Calculations on sodium in an interstitial position (Na(i)) in zircon-type ZrSiO4 with DD-RSH-CAM (remark: a lower state may be missing; the carriers may be the host's own; a further charge may be stable; this method missed its lab check) yield a highest stable defect charge state of 1 e and a q_min (lowest stable charge state) of 0.00 e.